Computed values

When an ideal fcc Cu crystal (uniaxial tensile strain perpendicular to (551̄) at 0 K, no Poisson contraction or shear, minimal cell precluding slip, positive in tension) is calculated with r2SCAN meta-GGA, the tensile stress at 0% strain is 0.1 GPa, the tensile stress at 3% strain is 6.3 GPa, the tensile stress at 6% strain is 11.3 GPa, the tensile stress at 9% strain is 15.1 GPa, the tensile stress at 12% strain is 17.9 GPa and the tensile stress at 15% strain is 19.5 GPa.